monoclinic ZrO2, titanium-strontium pair (Ti_Zr–Sr_Zr), charge -2, atom: Ti with 6 O at 1.78 to 2.19 Å, part of the defect; PBEsol ΔSCF on r2SCAN geometries (remark: such values missed their lab check, which had only other elements); Ti 2p BE shift referenced to the titanium-on-zirconium defect with charge 0: -0.55 eV